CaBi2O4 (space group C2/m), (001) surface, 18.3 Å film by r²SCAN → valence band maximum below the vacuum level 5.8 eV
fluorite-type AuIn2 by LDA (remark: doubtful) → DOS within ~0.4 eV of EF 0.310 states/eV per atom
RhBr3 (space group C2/m), sheet, 3 layers by rVV10 → calculated minimum direct band gap 1.129 eV
zinc silicate-V by SevenNet-l3i5+D3(BJ) (machine-learned potential) → formation energy -2.0 eV/atom; vs expt.: Zn2SiO4 (willemite, R-3): formation enthalpy = -1636.5 kJ/mol (298 K)
L12 Ni3Ge (space group #221), Co_{Ge} defect, 1 in 8 by PBEsol+DMFT → largest long-lived d-shell local moment in the paramagnetic state 1.689 μ_B, instantaneous d-shell moment (maximum over sites) 1.919 μ_B
Sc3Ru2Cu (space group P4/mmm) by r²SCAN+rVV10 → average volume per atom 16 Å³/atom
aluminum sulfide (Al2S3), Zn_{Al} defect (6-fold site) in a sheet, 1 in 8 by r²SCAN (remark: doubtful) → valence band maximum below the vacuum level 6.7 eV
AgCd (space group #221), (110) surface, 14.1 Å film by r²SCAN+rVV10 (remark: doubtful: it includes the strain energy of another functional's geometry) → surface energy σ 1.0 J/m2